First-principles data

Formula & Symmetry & System & Theory & Result \\
\hline
SrCuO2 & Cmcm & - & r²SCAN, for the best-conducting or the mean polarisation & photon energy at which the imaginary part of the interband dielectric function reaches 1 (highest-conductivity polarization or polarization average) 3.35 eV; lowest plasmon resonance energy (max-conductivity or avg. polarization) 2.81 eV \\
ScHfN2 & P63/mmc & - & r²SCAN, for the best-conducting or the mean polarisation & photon energy at which the imaginary part of the interband dielectric function reaches 1 (highest-conductivity polarization or polarization average) 1.38 eV; lowest plasmon resonance energy (max-conductivity or avg. polarization) 1.45 eV \\
MoBa$_3$N$_3$ & P6$_3$/m & wavelength: 633, thickness: 10 & r²SCAN+rVV10, for the best-conducting or the mean polarisation & photon energy at which the imaginary part of the interband dielectric function reaches 1 (highest-conductivity polarization or polarization average) 0.54 eV \\
YCaSe$_2$ & R-3m & - & r²SCAN, for the best-conducting or the mean polarisation & photon energy at which the imaginary part of the interband dielectric function reaches 1 (highest-conductivity polarization or polarization average) 0.97 eV; lowest plasmon resonance energy (max-conductivity or avg. polarization) 1.99 eV \\
dicalcium germanide & P6$_3$/mmc & - & r²SCAN+rVV10, for the best-conducting or the mean polarisation & photon energy at which the imaginary part of the interband dielectric function reaches 1 (highest-conductivity polarization or polarization average) 0.35 eV \\
SnNaS$_2$ & R-3m & - & r²SCAN, for the best-conducting or the mean polarisation & photon energy at which the imaginary part of the interband dielectric function reaches 1 (highest-conductivity polarization or polarization average) 2.27 eV; lowest plasmon resonance energy (max-conductivity or avg. polarization) 1.22 eV \\
Hg2InNbF6 & P3 & - & r²SCAN+rVV10, for the best-conducting or the mean polarisation & photon energy at which the imaginary part of the interband dielectric function reaches 1 (highest-conductivity polarization or polarization average) 0.58 eV; lowest plasmon resonance energy (max-conductivity or avg. polarization) 4.65 eV \\
ZrSCl & P3m1 & - & r²SCAN, for the best-conducting or the mean polarisation & photon energy at which the imaginary part of the interband dielectric function reaches 1 (highest-conductivity polarization or polarization average) 0.69 eV; lowest plasmon resonance energy (max-conductivity or avg. polarization) 1.86 eV \\
Cs$_2$BH$_4$ & P3m1 & - & r²SCAN+rVV10, for the best-conducting or the mean polarisation & photon energy at which the imaginary part of the interband dielectric function reaches 1 (highest-conductivity polarization or polarization average) 6.64 eV; lowest plasmon resonance energy (max-conductivity or avg. polarization) 1.65 eV \\
Ba$_2$BrF$_2$ & P4/nmm & - & r²SCAN, for the best-conducting or the mean polarisation & photon energy at which the imaginary part of the interband dielectric function reaches 1 (highest-conductivity polarization or polarization average) 6.82 eV; lowest plasmon resonance energy (max-conductivity or avg. polarization) 1.03 eV \\
TaHg$_3$F$_6$ & P-31m & - & r²SCAN, for the best-conducting or the mean polarisation & photon energy at which the imaginary part of the interband dielectric function reaches 1 (highest-conductivity polarization or polarization average) 6.86 eV; lowest plasmon resonance energy (max-conductivity or avg. polarization) 3.91 eV \\
Cu$_2$Li$_2$NaP$_2$ & P6$_3$mc & - & r²SCAN, for the best-conducting or the mean polarisation & photon energy at which the imaginary part of the interband dielectric function reaches 1 (highest-conductivity polarization or polarization average) 0.43 eV; lowest plasmon resonance energy (max-conductivity or avg. polarization) 1.83 eV \\
KTa3S6 & P-62m & - & r²SCAN, for the best-conducting or the mean polarisation & photon energy at which the imaginary part of the interband dielectric function reaches 1 (highest-conductivity polarization or polarization average) 2.45 eV; lowest plasmon resonance energy (max-conductivity or avg. polarization) 1.11 eV \\
NiBaP & P-6m2 & - & r²SCAN, for the best-conducting or the mean polarisation & photon energy at which the imaginary part of the interband dielectric function reaches 1 (highest-conductivity polarization or polarization average) 0.45 eV; lowest plasmon resonance energy (max-conductivity or avg. polarization) 11.52 eV \\
SnBa$_2$SbO$_6$ & Fm-3m & - & r²SCAN, for the best-conducting or the mean polarisation & photon energy at which the imaginary part of the interband dielectric function reaches 1 (highest-conductivity polarization or polarization average) 0.62 eV; lowest plasmon resonance energy (max-conductivity or avg. polarization) 1.88 eV \\
NaTe & P6$_3$/mmc & - & r²SCAN+rVV10, for the best-conducting or the mean polarisation & photon energy at which the imaginary part of the interband dielectric function reaches 1 (highest-conductivity polarization or polarization average) 4.66 eV; lowest plasmon resonance energy (max-conductivity or avg. polarization) 3.94 eV \\
tin telluride & Pnma & - & r²SCAN, for the best-conducting or the mean polarisation & photon energy at which the imaginary part of the interband dielectric function reaches 1 (highest-conductivity polarization or polarization average) 0.76 eV \\
YKI$_3$ & P6$_3$/m & - & r²SCAN+rVV10, for the best-conducting or the mean polarisation & photon energy at which the imaginary part of the interband dielectric function reaches 1 (highest-conductivity polarization or polarization average) 4.65 eV; lowest plasmon resonance energy (max-conductivity or avg. polarization) 1.68 eV \\
PtLi$_2$P & R3m & - & r²SCAN, for the best-conducting or the mean polarisation & photon energy at which the imaginary part of the interband dielectric function reaches 1 (highest-conductivity polarization or polarization average) 0.79 eV \\
Ta$_4$N$_5$ & I4/m & - & r²SCAN, for the best-conducting or the mean polarisation & photon energy at which the imaginary part of the interband dielectric function reaches 1 (highest-conductivity polarization or polarization average) 0.80 eV; lowest plasmon resonance energy (max-conductivity or avg. polarization) 3.05 eV \\
ZnBiF$_6$ & P4/m & - & r²SCAN+rVV10, for the best-conducting or the mean polarisation & photon energy at which the imaginary part of the interband dielectric function reaches 1 (highest-conductivity polarization or polarization average) 0.74 eV; lowest plasmon resonance energy (max-conductivity or avg. polarization) 1.98 eV \\
TlIBr & I-4m2 & - & r²SCAN+rVV10, for the best-conducting or the mean polarisation & photon energy at which the imaginary part of the interband dielectric function reaches 1 (highest-conductivity polarization or polarization average) 4.45 eV; lowest plasmon resonance energy (max-conductivity or avg. polarization) 3.45 eV \\
GaMg$_2$Li & P6$_3$/mmc & - & r²SCAN, for the best-conducting or the mean polarisation & photon energy at which the imaginary part of the interband dielectric function reaches 1 (highest-conductivity polarization or polarization average) 0.48 eV; lowest plasmon resonance energy (max-conductivity or avg. polarization) 11.79 eV \\
dipotassium ditelluride & Cmcm & - & r²SCAN+rVV10, for the best-conducting or the mean polarisation & photon energy at which the imaginary part of the interband dielectric function reaches 1 (highest-conductivity polarization or polarization average) 2.14 eV; lowest plasmon resonance energy (max-conductivity or avg. polarization) 1.42 eV \\
PtSrAs & P-6m2 & - & r²SCAN, for the best-conducting or the mean polarisation & photon energy at which the imaginary part of the interband dielectric function reaches 1 (highest-conductivity polarization or polarization average) 1.06 eV; lowest plasmon resonance energy (max-conductivity or avg. polarization) 1.07 eV \\
Ta$_2$RbO$_2$Cl$_4$ & Pmm2 & - & r²SCAN+rVV10, for the best-conducting or the mean polarisation & photon energy at which the imaginary part of the interband dielectric function reaches 1 (highest-conductivity polarization or polarization average) 4.50 eV; lowest plasmon resonance energy (max-conductivity or avg. polarization) 2.04 eV \\
BaGe$_2$F & P4/nmm & - & r²SCAN+rVV10, for the best-conducting or the mean polarisation & photon energy at which the imaginary part of the interband dielectric function reaches 1 (highest-conductivity polarization or polarization average) 0.54 eV; lowest plasmon resonance energy (max-conductivity or avg. polarization) 9.45 eV \\
IrBr$_2$F$_2$ & Cmmm & - & r²SCAN, for the best-conducting or the mean polarisation & photon energy at which the imaginary part of the interband dielectric function reaches 1 (highest-conductivity polarization or polarization average) 1.77 eV; lowest plasmon resonance energy (max-conductivity or avg. polarization) 1.36 eV \\
HfBBr & R3m & - & r²SCAN+rVV10, for the best-conducting or the mean polarisation & photon energy at which the imaginary part of the interband dielectric function reaches 1 (highest-conductivity polarization or polarization average) 0.71 eV; lowest plasmon resonance energy (max-conductivity or avg. polarization) 0.53 eV \\
Sc$_2$LiO$_3$ & Immm & - & r²SCAN, for the best-conducting or the mean polarisation & photon energy at which the imaginary part of the interband dielectric function reaches 1 (highest-conductivity polarization or polarization average) 5.85 eV; lowest plasmon resonance energy (max-conductivity or avg. polarization) 2.58 eV \\
HfMgB$_4$ & P6/mmm & - & r²SCAN, for the best-conducting or the mean polarisation & photon energy at which the imaginary part of the interband dielectric function reaches 1 (highest-conductivity polarization or polarization average) 0.81 eV \\
Hg$_3$I & I4/mmm & - & r²SCAN+rVV10, for the best-conducting or the mean polarisation & photon energy at which the imaginary part of the interband dielectric function reaches 1 (highest-conductivity polarization or polarization average) 0.41 eV \\